- (0 1 0) Mg3Zn3S5Se surface (Cm, No. 8), film thickness 5.9 Å: HSE12 calculated band gap 4.0 eV
- Mg2OS (Pmmn, No. 59), Po substitutional on S (PoS), 1-in-8 replacement: PBEsol+D3(BJ) (remark: doubtful: it includes the strain energy of another functional's geometry) substitution energy 3.2 eV
- V3W3Mo2 (Immm), (010) surface, 4.4 Å film: DFT-HSE06 calculated band gap 0.0 eV
- (1 1 0) RuCoGa2 surface (Fm-3m, No. 225), film thickness 6.2 Å: DFT-PBEsol surface energy 1.9 J/m²
- Mg2Au3Ag3 (Immm, No. 71), Ni substitutional on Au (NiAu) (14-fold site), 1-in-12 replacement: DFT-HSE06 substitution energy 1.0 eV
- Al4P2AsSb (I-4, No. 82), Si substitutional on P (SiP) (site 1 of 2), 1-in-8 replacement: DFT-HSE06 (remark: doubtful) calculated widest gap near the Fermi level 0.722 eV, net spin moment of the cell 1 μB
- HfGa2-type TiAl2, W substitutional on Ti (WTi), 1-in-8 replacement: SCAN (remark: doubtful: it includes the strain energy of another functional's geometry) substitution energy 1.4 eV
- (0 1 0) KHO surface (P2_1/c, No. 14), film thickness 5.9 Å: DFT-r2SCAN electron affinity 0.5 eV
- PtCu6 (P-1): DFT-HSE06 volume 13 Å³ per atom
- RbKSb2S4 (C2, No. 5): r2SCAN+D3(BJ) calculated smallest direct gap 1.931 eV
- AlB3P2As2 (P3m1), neutral As vacancy (3-fold site), 32-atom cell: GFN1-xTB (tight binding) density of states within about 0.4 eV of the Fermi level 0.054 states/eV per atom
- Be4SiGe3P2Sb2As4 (P1): DFT-r2SCAN density 4.537 g/cm³, mean distance to the nearest neighbour 2.272 Å, lattice constant a 6.655 Å, lattice constant b 6.677 Å, lattice constant c 7.728 Å, mean distance from Ge to its 4 nearest neighbours 2.467 Å
- W3MoS6Se2 (Imm2), Cl substituting for Se, 1 in 4: HSE06+D3(BJ) calculated widest gap near the Fermi level 1.302 eV, calculated gap between filled and empty levels 0.000 eV
- (0 1 0) Fe4Co surface (Fmmm, No. 69), film thickness 7.9 Å: DFT-HSE06 calculated band gap 0.0 eV
- (1 1 0) MgTaRuIr surface (F-43m, No. 216), film thickness 19.8 Å: DFT-r2SCAN surface energy 2.7 J/m²
- GaGeSe (R-3m, No. 166), two-dimensional crystal, 2-layer: r2SCAN+rVV10 electron affinity 4.3 eV